{"compound": "InGaZnO4 with an amorphous structure", "system": "O atom (neighbours Ga at 1.79 Å (which has 3 O), Zn at 1.97 Å (5 O), Zn at 2.00 Å (5 O); 2.6 Å from the defect) at an O vacancy (charge +1; the missing O was bonded to 1 In, 1 Ga and 2 Zn; nearest metals Ga at 1.9 Å, Zn at 2.0 Å, In at 2.5 Å, Zn at 2.6 Å and Zn at 3.3 Å)", "method": "r2SCAN meta-GGA", "remark": "not checked against measurements; a learned potential made the glass; it may ionize in a larger cell; this form is never the stable one in HSE06", "isotropic ¹⁷O hyperfine coupling [MHz]": -53.7, "principal ¹⁷O hyperfine value (smallest in size) [MHz]": -42.7, "principal ¹⁷O hyperfine value (middle in size) [MHz]": -42.8, "principal ¹⁷O hyperfine value (largest in size) [MHz]": -75.7}
{"compound": "amorphous gallium-zinc oxide (1:1 Ga:Zn)", "system": "O atom (neighbours Ga at 1.83 Å (which has 3 O), Ga at 1.85 Å (4 O), Zn at 2.04 Å (4 O); 3.05 Å from the defect) at an O vacancy holding one H (charge 0; as H on metal; the missing O was bonded to 2 Ga and 1 Zn; nearest metals Ga at 1.8 Å, Ga at 2.0 Å, Zn at 2.4 Å, Ga at 3.6 Å and Ga at 3.7 Å)", "method": "LAK on r2SCAN geometries", "remark": "not checked against measurements; a learned potential made the glass; this form is never the stable one in HSE06", "isotropic ¹⁷O hyperfine coupling [MHz]": -38.2, "principal ¹⁷O hyperfine value (smallest in size) [MHz]": -28.2, "principal ¹⁷O hyperfine value (middle in size) [MHz]": -28.5, "principal ¹⁷O hyperfine value (largest in size) [MHz]": -57.9}
{"compound": "Ga2O3 with an amorphous structure", "system": "O atom (neighbours Ga at 1.84 Å (which has 4 O), Ga at 1.88 Å (4 O), Ga at 2.04 Å (4 O); 2.99 Å from the defect) at an O vacancy holding one H (charge 0; as H on metal; the missing O was bonded to 3 Ga; nearest metals Ga at 1.8 Å, Ga at 1.9 Å, Ga at 2.1 Å, Ga at 3.1 Å and Ga at 3.3 Å)", "method": "LAK on r2SCAN geometries", "remark": "not checked against measurements; a learned potential made the glass; this form is never the stable one in HSE06", "isotropic ¹⁷O hyperfine coupling [MHz]": -141, "principal ¹⁷O hyperfine value (smallest in size) [MHz]": -127, "principal ¹⁷O hyperfine value (middle in size) [MHz]": -128, "principal ¹⁷O hyperfine value (largest in size) [MHz]": -169}
{"compound": "amorphous InGaZnO_x (In/Ga/Zn molar ratio 1/1/2)", "system": "O atom (neighbours Ga at 1.91 Å (which has 4 O), Zn at 2.00 Å (4 O), In at 2.20 Å (6 O), In at 2.30 Å (4 O); 3.32 Å from the defect) at an O vacancy holding one H (charge 0; as H on metal; the missing O was bonded to 2 In and 2 Zn; nearest metals In at 1.9 Å, Zn at 2.0 Å, Zn at 2.2 Å, In at 2.7 Å and Zn at 3.5 Å)", "method": "LAK on r2SCAN geometries", "remark": "not checked against measurements; a learned potential made the glass; this form is never the stable one in HSE06", "isotropic ¹⁷O hyperfine coupling [MHz]": -48.2, "principal ¹⁷O hyperfine value (smallest in size) [MHz]": -40.7, "principal ¹⁷O hyperfine value (middle in size) [MHz]": -40.7, "principal ¹⁷O hyperfine value (largest in size) [MHz]": -63.2}
{"compound": "amorphous In-Zn oxide (In:Zn = 5:1)", "system": "O atom (neighbours In at 2.13 Å (which has 4 O), In at 2.13 Å (5 O), In at 2.30 Å (4 O), In at 2.45 Å (6 O); 2.48 Å from the defect) at an O vacancy (charge +1; the missing O was bonded to 3 In and 1 Zn; nearest metals In at 1.7 Å, Zn at 2.4 Å, In at 2.7 Å, In at 2.9 Å and In at 2.9 Å)", "method": "r2SCAN meta-GGA", "remark": "not checked against measurements; a learned potential made the glass; it may ionize in a larger cell; this form is never the stable one in HSE06", "isotropic ¹⁷O hyperfine coupling [MHz]": -106, "principal ¹⁷O hyperfine value (smallest in size) [MHz]": -96.0, "principal ¹⁷O hyperfine value (middle in size) [MHz]": -97.0, "principal ¹⁷O hyperfine value (largest in size) [MHz]": -125}